Calculated properties

r²SCAN run on Ga4Pd2RhBa (R-3m) finished: V/N = 19.3 Å3/atom
PBEsol+D3(BJ) run on CsH2I (Pmmn) (remark: doubtful) finished: reciprocal of the direction-averaged inverse hole effective mass = 1.290 m0
optB88-vdW run on Mn2Se3 (R-3) finished: D(E) averaged from about 0.4 eV below to about 0.4 eV above E_F = 0.747 states/eV per atom, spin polarization near the Fermi level = -26.48 %, maximum local spin moment = 2.815 μ_B
HSE03 run on PdSeO3, two-dimensional crystal finished: electron affinity = 3.89 eV
r2SCAN+D3(BJ)+SOC run on Cd5ZnTe6 (Pm), Bi substituting for Te (site 5 of 6), 1 in 12 finished: calculated largest gap near E_F = 0.467 eV, calculated energy separation between the highest filled and lowest empty states = 0.000 eV
CAM-B3LYP run on In5Cu10B5Se18Br2 (P1), close pair finished: calculated largest gap near E_F = 3.486 eV, calculated energy separation between the highest filled and lowest empty states = 3.486 eV
r²SCAN run on Ag2Ti (P6/mmm), (10-11) surface plane, 6.7 Å film finished: D(E) averaged from about 0.2 eV below to about 0.2 eV above E_F = 0.907 states/eV per atom
HSE06 run on YPt2Cu2 (I4/mmm), (100) surface, 3.7 Å film finished: work function φ = 4.08 eV
r²SCAN run on Ru6V5Si (Cmmm) finished: unit-cell parameter a = 4.177 Å, cell parameter along the b axis = 12.73 Å, c-axis length = 5.926 Å
PBEsol run on SnMn2ZnO6 (R3), phosphorus at the oxygen position (3-fold site), 1 in 24 finished: calculated energy separation between the highest filled and lowest empty states = 0.000 eV
SOGGA run on AlZn2CuTe4 (I-42m), indium at the aluminum position, 1 in 5 (remark: doubtful: it includes the strain energy of another functional's geometry) finished: substitution energy E_sub = 0.26 eV
HLE17 run on CaYNi4Si4 (Cmmm), Au substituting for Ni, 1 in 12 finished: D(E) averaged from about 0.4 eV below to about 0.4 eV above E_F = 0.557 states/eV per atom
r2SCAN+rVV10 run on In3Ni7 (C2/m), (100) surface plane, 13.0 Å film finished: E_surf = 1.77 J/m^2
PBEsol run on Zn2V9Si16 (P1), close pair finished: D(E) averaged from about 0.4 eV below to about 0.4 eV above E_F = 0.469 states/eV per atom
PBEsol run on ZrScPSe (R3m) finished: min. optical phonon freq. at Γ (imag. as negative) = 158.8 1/cm
PBEsol run on Pt6Y2Si (C2/m), (110) surface plane, 9.5 Å film finished: work function φ = 3.92 eV
HSE06 run on CuAuPtTi (I-4m2), (100) surface plane, 9.7 Å film finished: work function φ = 4.91 eV
PBEsol run on ordered Ge0.75Si0.25 (R-3), neutral silicon monovacancy, 64-atom cell finished: D(E) averaged from about 0.4 eV below to about 0.4 eV above E_F = 0.180 states/eV per atom
HSEsol run on TlSe-type InGaTe2 (I4/mcm) finished: calculated energy separation between the highest filled and lowest empty states = 0.037 eV
MACE-MPA-0 (machine-learned potential) run on KBa2BiO5 (Immm), P substituting for O (next to 1 Bi), 1 in 20 finished: substitution energy E_sub = 4.42 eV
PBEsol run on FeLa2LiO6 (R-3), beryllium at the iron position, 1 in 4 (remark: not the ground state; doubtful: the cell isn't fully relaxed) finished: net spin magnetic moment per cell = 6.487 μ_B, maximum local spin moment = 2.206 μ_B
HSE06 run on LuNiAl2 (Cmcm), (110) surface, 11.1 Å film (remark: doubtful: it includes the strain energy of another functional's geometry) finished: E_surf = 1.87 J/m^2
PBEsol+DMFT run on Pd6AuZn (P4/mmm) finished: maximum PM-phase persistent d-shell moment = 0.087 μ_B, largest unscreened (instantaneous) d-shell local moment = 0.667 μ_B
PBEsol run on AgCu5 (P4/mmm), (110) surface, 3.7 Å film finished: E_surf = 1.60 J/m^2